Calculated properties

Task: estimate the DFT-PBEsol result for CrFeTe2 in P-3m1, #164.
Answer: a-axis length 4.001 Å, cell length c 5.329 Å, ρ_calc 8.161 g/cm3 and mean distance to the closest neighbouring atom 2.623 Å

Q: What does DFT-HSE06 give for a 2D slab of Cd2AsI?
A: The computed lowest direct band-gap energy E_dir is 1.016 eV.